Simulation summary

Mg2ZnSSe2 (Cmc21, no. 36) by DFT-LDA => computed smallest direct gap 2.206 eV
HgSe (100) surface (Pmmn, no. 59), 10.8 Å thin film by r2SCAN meta-GGA => computed smallest direct gap 0.809 eV [experimental value: bulk HgSe (F-43m): band gap 0.0 eV (zero-gap material)]
SnGe3Se3Te (11-20) surface (R3m, no. 160), 8.1 Å thin film by HISS+SOC => computed smallest direct gap 1.502 eV
GaTaO4 (Pna21), (100) surface, 8.4 Å film by HSE06 hybrid DFT => computed smallest direct gap 4.172 eV
YCuS2 (P3m1, no. 156) by HSE06 hybrid DFT => computed smallest direct gap 3.165 eV
Cs2GeCl5Br (100) surface (I4mm, no. 107), 14.7 Å thin film by DFT (PBEsol) => computed smallest direct gap 1.846 eV
In4GaAs3Sb2 (11-20) surface (R3m, no. 160), 6.6 Å thin film by HSE12+SOC => computed smallest direct gap 1.205 eV
RhTeBr (P3m1, no. 156), nanosheet, 2 layers thick by HSE06+D3(BJ) => computed smallest direct gap 2.017 eV